Computed values

the reaction Al(N(CH3)2)(Me-amd)* → Al(N(CH3)2)* + Me-amd* on Al-terminated Ni2Al3(10-11), Me-amd: N,N'-dimethylacetamidinate by RPBE//rev-vdW-DF2 (remark: this method puts whole depositions too far uphill) => energy change of the surface reaction, each species adsorbed on its own -0.36 eV
zinc-blende GaAs [F-43m], N on As's site next to interstitial H, charge 0, C3v symmetry, local vibrational mode: the 3rd highest of 4, 2-fold degenerate by r²SCAN => harmonic frequency shift on replacing the defect's hydrogen with deuterium -11.7 cm^-1, harmonic H/D frequency ratio with the defect's H replaced by D 1.027, ν_harm(¹⁵N) − ν_harm(¹⁴N) for isotopic substitution of the defect N -13.4 cm^-1
a-InGaZnO4 with OH coverage of 6.9 nm⁻², F atom (in a molecule with no bond to the surface; bonded to H; accepting 2 H bonds from O, donating an H bond to O) of intact adsorbed HF, coverage 0.86 per nm² by HSE06 ΔSCF on r2SCAN+rVV10 geometries (remark: its lab check passed, but had no case like this; one small patch, and a learned potential made the glass; the surface is metastable, as it has a lower form; at best metastable, as a reacted form is lower; a bond of the surface opens) => F 1s core ionization energy (relative to the vacuum level of the surface with no adsorbate, calibrated using one experimental peak) 689.39 eV
amorphous In-Zn oxide (In:Zn = 5:1), O atom (bonded to 3 In and 1 Zn; 2.83 Å from the defect) at an O vacancy with one H 2.8 Å away (charge -1; as H on metal; the missing O was bonded to 3 In; the metals nearest to the vacant site are In at 1.5 Å, In at 1.9 Å, In at 2.3 Å, In at 2.8 Å and In at 3.4 Å) by HSE06 on r2SCAN geometries (remark: such values missed their lab check; a learned potential made the glass; metals trap two of the electrons, and in HSE06 such forms are almost never as stable as charge +1) => nuclear quadrupole coupling constant C_Q of ¹⁷O -2.33 MHz
an extra Ag atom in amorphous SiOCN with 11% H, mean over cells' lowest sites by r2SCAN+rVV10 on r2SCAN geometries (remark: not checked against measurements; the glass is a bond-switching model) => (+/−) thermodynamic transition level above the valence band edge 2.48 eV
indium monophosphide (InP), Bi atom occupying an In lattice site (BiIn), in its lowest form at each charge by HSE => V_rel (q = +1, E_F = VBM) 13.0 Å^3, relaxation volume for q = +1, E_F at the CBM 27.2 Å^3, dE_f/dε_∥ ((001) biaxial strain, tension positive, charge state +1, E_F = E_VBM) -52 meV/%, formation energy strain slope, uniaxial tension ∥ [110], q = +1, E_F − E_VBM = 0 -26 meV/%
amorphous In-Ga-Zn oxide (In:Ga:Zn = 2:1:1), Ga atom (bonded to 5 O; 3.44 Å from the defect) at interstitial H (charge -1; as H on metal; nearest metals In at 1.8 Å, In at 2.1 Å, In at 2.8 Å, Ga at 3.1 Å and In at 3.2 Å) by HSE06 on r2SCAN geometries (remark: such values missed their lab check; a learned potential made the glass; usually not the lowest form at this charge) => ⁷¹Ga quadrupole coupling C_Q (eQV_zz/h) -12.7 MHz
aqueous [Hf(C6H12NO3)(OH)(H2O)2], capped octahedral, singlet, ligand bound by 3 alcohol O and 1 amine N; ligand, in any protonation state: triethanolamine by B3LYP-D4/C-PCM with no outer waters => highest harmonic vibrational frequency 3836 cm^-1
α-quartz SiO2(10-10) with 7.6 vicinal silanols per nm², etch step (*O)3Si(OH) + HF(g) + HF(g) → (*O)2SiF(OH) + *OH + HF(g) (HF breaking the Si-O back bond, with a second HF as the proton's relay), 1.31 nm² cell by HSE06-D3(BJ)//r2SCAN+rVV10 with a ωB97M-V cluster correction (remark: r2SCAN+rVV10 missed its lab check on barriers) => activation energy E_a with respect to the adsorbed reactant state 1.97 eV, transition-state energy minus the sum of the isolated reactant energies 0.87 eV, activation energy E_a of the reverse reaction from an intermediate 0.37 eV
P-4m2 InAlP2 doped with 1.4×10²¹ cm⁻³ Zn (12.5% of the Al sites), ordered alloy, periodic array of neutral dopants, at the undoped r2SCAN lattice, no spin-orbit coupling by HSE06 on r2SCAN geometries (remark: this method missed its lab check) => calculated Δ(E_C − E_V) of the pristine host with the same density p of jellium-compensated holes 0.011 eV, optical mass m_opt with the acceptors replaced by host atoms and jellium at the same hole count 0.664 mₑ, unscreened plasma energy of the pristine host with as many holes and a uniform compensating background charge 1.68 eV
alpha-aluminum(III) oxide [R-3c], La-Cl pair (LaAl–ClO), in its lowest form at each charge by DD-r2SCAN (remark: not checked against measurements) => V_rel (q = +1, E_F = VBM) 28.6 Å^3, relaxation volume for q = +1, E_F at the CBM 36.6 Å^3, dE_f/dε_∥ ((001) biaxial strain, tension positive, charge state +1, E_F = E_VBM) -842 meV/%, strain derivative of the defect formation energy for uniaxial stress along [100] (tensile strain positive), charge state +1, E_F at the VBM, minimum over defect orientations -313 meV/%, max. dE_f/dε over orientations (uniaxial stress ∥ [100], tensile ε > 0, q = +1, E_F = E_VBM) -280 meV/%
amorphous mixed oxide of indium, gallium and zinc in the atomic proportions 1:4:1, O atom (bonded to 1 In and 2 Ga at 1.79 to 2.11 Å), defect-free, quenched sample 3 by r²SCAN (remark: such values missed their lab check; a learned potential made the glass) => nuclear quadrupole coupling constant C_Q of ¹⁷O 4.28 MHz, asymmetry parameter η of the electric field gradient tensor 0.83